Computed values

EAM (force field) gives Ni7Al (I4/mmm, #139) a Voigt–Reuss–Hill shear modulus of 73.65 GPa, a Young's modulus E in the Hill approximation of 194.0 GPa, a c11 of 224.2 GPa, a c12 of 157.7 GPa, a c13 of 154.7 GPa and a c33 of 212.2 GPa.

DFT-r2SCAN gives antifluorite potassium hexabromorhenate (Fm-3m, #225) (remark: not the ground state) a Voigt–Reuss–Hill shear modulus of 7.95 GPa, a Young's modulus E in the Hill approximation of 20.40 GPa, a c11 of 23.21 GPa, a c12 of 11.93 GPa, a c44 of 10.01 GPa and a highest spin moment of any atom of 2.296 Bohr magnetons.

DFT-PBEsol predicts that Ca6Sn2O (P-3m1) has a Voigt–Reuss–Hill shear modulus of 28.47 GPa, a Young's modulus E in the Hill approximation of 69.35 GPa, a c11 of 89.03 GPa, a c12 of 21.26 GPa, a c13 of 14.43 GPa and a c33 of 90.73 GPa.

optPBE-vdW gives antiperovskite Sr3SnO (Pm-3m, #221) a Voigt–Reuss–Hill shear modulus of 36.85 GPa, a Young's modulus E in the Hill approximation of 87.15 GPa, a c11 of 90.98 GPa, a c12 of 23.12 GPa, a c44 of 38.94 GPa and a VRH Poisson's ratio of 0.182.

MACE-MPA-0 (machine-learned potential) gives Cs2NaMnH6 (P-3m1, #164) a Voigt–Reuss–Hill shear modulus of 9.32 GPa, a Young's modulus E in the Hill approximation of 24.49 GPa, a c11 of 39.57 GPa, a c12 of 16.63 GPa, a c13 of 6.58 GPa and a c33 of 59.94 GPa.

DFT-PBEsol predicts that Ca2SiTe2Se2 (Cmmm, #65) has a Voigt–Reuss–Hill shear modulus of 19.11 GPa, a Young's modulus E in the Hill approximation of 48.06 GPa, a VRH Poisson's ratio of 0.257, a polycrystalline longitudinal elastic wave velocity vl of 3.764 km/s, a polycrystalline transverse sound velocity of 2.152 km/s and a θD from elastic constants of 229.2 K.

PET-OMat-S (machine-learned potential) predicts that BaCuGe3 (I4mm, #107) has a Voigt–Reuss–Hill shear modulus of 28.34 GPa, a Young's modulus E in the Hill approximation of 73.18 GPa, a c11 of 85.69 GPa, a c12 of 53.46 GPa, a c13 of 40.07 GPa and a c33 of 87.72 GPa.

DFT-r2SCAN gives CdTa2O6 (cadmium metatantalate) (C2/m, #12) a Voigt–Reuss–Hill shear modulus of 53.05 GPa, a Young's modulus E in the Hill approximation of 138.8 GPa, a VRH Poisson's ratio of 0.308, a polycrystalline longitudinal elastic wave velocity vl of 4.945 km/s, a polycrystalline transverse sound velocity of 2.602 km/s and a θD from elastic constants of 364.4 K.

SevenNet-0+D3(BJ) (machine-learned potential) predicts that Cs2BaCd2Se4 (C2/m, #12) has a Voigt–Reuss–Hill shear modulus of 10.71 GPa, a Young's modulus E in the Hill approximation of 27.57 GPa, a VRH Poisson's ratio of 0.287, a polycrystalline longitudinal elastic wave velocity vl of 2.667 km/s, a polycrystalline transverse sound velocity of 1.458 km/s and a θD from elastic constants of 148.6 K.

DFT-PBEsol predicts that CdGa5Al5O16 (Cm, #8) has a Voigt–Reuss–Hill shear modulus of 79.72 GPa, a Young's modulus E in the Hill approximation of 209.2 GPa and a VRH Poisson's ratio of 0.312.

Stillinger-Weber (force field) predicts that ordered Cd0.4Hg0.6Te (Imm2, #44) has a Voigt–Reuss–Hill shear modulus of 16.49 GPa, a Young's modulus E in the Hill approximation of 43.80 GPa, a VRH Poisson's ratio of 0.328, a polycrystalline longitudinal elastic wave velocity vl of 2.993 km/s, a polycrystalline transverse sound velocity of 1.514 km/s and a θD from elastic constants of 156.3 K.

MACE-MPA-0 (machine-learned potential) gives Sc4NiPt3Pd4Zn2Cd2 (Fmm2, #42) a Voigt–Reuss–Hill shear modulus of 46.27 GPa, a Young's modulus E in the Hill approximation of 123.8 GPa, a highest Γ-point phonon frequency of the simulation cell of 232.4 cm⁻¹, an excess enthalpy over a mechanical mixture of P-4m2 Sc2Pt2Pd2ZnCd and P-4m2 Sc2Ni2Pd2ZnCd of 2.345 meV atom⁻¹, a VRH Poisson's ratio of 0.338 and a polycrystalline longitudinal elastic wave velocity vl of 4.338 km/s.

PET-MAD-S 1.6 (machine-learned potential) predicts that ScIrGa2 (Cmcm) has a Voigt–Reuss–Hill shear modulus of 43.16 GPa, a Young's modulus E in the Hill approximation of 115.6 GPa, a VRH Poisson's ratio of 0.339, a polycrystalline longitudinal elastic wave velocity vl of 4.354 km/s, a polycrystalline transverse sound velocity of 2.147 km/s and a θD from elastic constants of 280.8 K.

rVV10 predicts that InBiS (C2/m, #12) has a Voigt–Reuss–Hill shear modulus of 9.54 GPa, a Young's modulus E in the Hill approximation of 24.57 GPa and a VRH Poisson's ratio of 0.287.

PET-OMat-S (machine-learned potential) predicts that Ca2RuCuZn6 (C2/m, #12) has a Voigt–Reuss–Hill shear modulus of 14.70 GPa, a Young's modulus E in the Hill approximation of 40.58 GPa, a highest Γ-point phonon frequency of the simulation cell of 303.0 cm⁻¹, a VRH Poisson's ratio of 0.380, a polycrystalline longitudinal elastic wave velocity vl of 3.842 km/s and a polycrystalline transverse sound velocity of 1.689 km/s.

EAM (force field) predicts that Ti8Pd2CoCu (C2/m, #12) has a Voigt–Reuss–Hill shear modulus of 29.89 GPa, a Young's modulus E in the Hill approximation of 83.16 GPa, a highest Γ-point phonon frequency of the simulation cell of 285.9 cm⁻¹, a VRH Poisson's ratio of 0.391, a polycrystalline longitudinal elastic wave velocity vl of 5.265 km/s and a polycrystalline transverse sound velocity of 2.227 km/s.